DFT results

When Ru(Me-amd)2(CO)2 adsorbed on Ru(0001) precovered with 5.0 O per nm² (1.59 nm² cell, Me-amd: N,N'-dimethylacetamidinate) is calculated with rev-vdW-DF2, the d$_{max}$(Ru-C) within the adsorbate is 2.18 Å and the d$_{max}$(C-O) within the adsorbate is 1.21 Å.